compound	symmetry	method	result
CuHgAlSe3	C2221	HSE06 with spin-orbit coupling	offset of the lowest direct bandgap above the fundamental bandgap (HSE06 hybrid functional with spin–orbit interaction) 0.00 eV; spin–orbit lowering of the HSE06 gap E$_{g}$ 0.07 eV
Ca3 Mg1 Te4	Pm$\bar{3}$m	HSE06 with spin-orbit coupling	offset of the lowest direct bandgap above the fundamental bandgap (HSE06 hybrid functional with spin–orbit interaction) 0.00 eV; spin–orbit lowering of the HSE06 gap E$_{g}$ 0.30 eV
B1 Bi1 O3	P2$_{1}$3	HSE06 with spin-orbit coupling	offset of the lowest direct bandgap above the fundamental bandgap (HSE06 hybrid functional with spin–orbit interaction) 0.15 eV; spin–orbit lowering of the HSE06 gap E$_{g}$ 0.62 eV
Ba1 Br1 F1 Pb1 Se1	P4/nmm	HSE06 with spin-orbit coupling	offset of the lowest direct bandgap above the fundamental bandgap (HSE06 hybrid functional with spin–orbit interaction) 0.03 eV
Al2 Be3 C3	Cm	HSE06 with spin-orbit coupling	offset of the lowest direct bandgap above the fundamental bandgap (HSE06 hybrid functional with spin–orbit interaction) 0.19 eV; spin–orbit lowering of the HSE06 gap E$_{g}$ 0.00 eV
Bi2 K1 Na1 Te4	R$\bar{3}$m	HSE06 with spin-orbit coupling	offset of the lowest direct bandgap above the fundamental bandgap (HSE06 hybrid functional with spin–orbit interaction) 0.14 eV; spin–orbit lowering of the HSE06 gap E$_{g}$ 0.85 eV
Be1 Cu2 Ge1 Se4	I$\bar{4}$	HSE06 with spin-orbit coupling	offset of the lowest direct bandgap above the fundamental bandgap (HSE06 hybrid functional with spin–orbit interaction) 0.11 eV; spin–orbit lowering of the HSE06 gap E$_{g}$ 0.06 eV
Cu2MgSiTe4	Pc	HSE06 with spin-orbit coupling	offset of the lowest direct bandgap above the fundamental bandgap (HSE06 hybrid functional with spin–orbit interaction) 0.20 eV; spin–orbit lowering of the HSE06 gap E$_{g}$ 0.22 eV
Li1 O2 W1	P$\bar{1}$	HSE06 with spin-orbit coupling	offset of the lowest direct bandgap above the fundamental bandgap (HSE06 hybrid functional with spin–orbit interaction) 0.04 eV; spin–orbit lowering of the HSE06 gap E$_{g}$ 0.18 eV
Ag1 Al1 Te3 Zn1	Cm	HSE06 with spin-orbit coupling	offset of the lowest direct bandgap above the fundamental bandgap (HSE06 hybrid functional with spin–orbit interaction) 0.00 eV; spin–orbit lowering of the HSE06 gap E$_{g}$ 0.09 eV
Ba3 Bi2 N2 Sr3	P6$_{3}$/mmc	HSE06 with spin-orbit coupling	offset of the lowest direct bandgap above the fundamental bandgap (HSE06 hybrid functional with spin–orbit interaction) 0.00 eV; spin–orbit lowering of the HSE06 gap E$_{g}$ 0.36 eV
S1 Sn2 Te1	P2$_{1}$/m	HSE06 with spin-orbit coupling	offset of the lowest direct bandgap above the fundamental bandgap (HSE06 hybrid functional with spin–orbit interaction) 0.14 eV; spin–orbit lowering of the HSE06 gap E$_{g}$ 0.04 eV